r²SCAN predicts that monoclinic Li₃Al₂VO₆ (C2/m) has a shear modulus of elasticity of 88 GPa and a modulus of elasticity of 220 GPa.

PBEsol gives scheelite strontium tungsten oxide (I4₁/a) a shear modulus of elasticity of 33 GPa and a modulus of elasticity of 85 GPa.

r²SCAN predicts that tetragonal Ta₇Mo₅ (P4/mmm) has a shear modulus of elasticity of 63 GPa and a modulus of elasticity of 174 GPa.

r²SCAN+U gives α-NaVO3 (C2/c) a shear modulus of elasticity of 21 GPa and a modulus of elasticity of 52 GPa.

r²SCAN predicts that AgNb3O8 (P21/c) has a shear modulus of elasticity of 47 GPa and a modulus of elasticity of 124 GPa.

r²SCAN+rVV10 gives CdInSbTe (Pmn21) a shear modulus of elasticity of 17 GPa and a modulus of elasticity of 46 GPa.

r²SCAN predicts that monoclinic Hf₃NiSi₃ (C2/m) has a shear modulus of elasticity of 100 GPa and a modulus of elasticity of 252 GPa.

r²SCAN gives Cr (Im-3m) a shear modulus of elasticity of 122 GPa and a modulus of elasticity of 266 GPa. In experiments on Cr (Im-3m), the shear modulus is 115.4 GPa and the Young's modulus is 279 GPa (293 K).

r²SCAN gives Ta3SiC2 (P63/mmc) a shear modulus of elasticity of 104 GPa and a modulus of elasticity of 276 GPa.

r²SCAN predicts that cubic ZrNbTc₂ (Fm3̄m) has a shear modulus of elasticity of 92 GPa and a modulus of elasticity of 241 GPa.

r²SCAN+rVV10 predicts that orthorhombic TbBiSe₃ (Pnma) has a shear modulus of elasticity of 23 GPa and a modulus of elasticity of 59 GPa.

r²SCAN+rVV10 predicts that hexagonal Y₃InN₂ (P6₃/mmc) has a shear modulus of elasticity of 72 GPa and a modulus of elasticity of 177 GPa.

r²SCAN+rVV10 gives Pd(NO3)2 (P21/c) a shear modulus of elasticity of 15 GPa and a modulus of elasticity of 39 GPa.

r²SCAN gives tetragonal ordered Hf₀.₈Zr₀.₂C (I4/m) a shear modulus of elasticity of 189 GPa and a modulus of elasticity of 450 GPa.

r²SCAN+rVV10 gives PbCuAsO4 (P-1) a shear modulus of elasticity of 21 GPa and a modulus of elasticity of 54 GPa.

r²SCAN+rVV10 gives tetragonal Cu₃Hg₂In₃Te₈ (P4̄) a shear modulus of elasticity of 19 GPa and a modulus of elasticity of 50 GPa.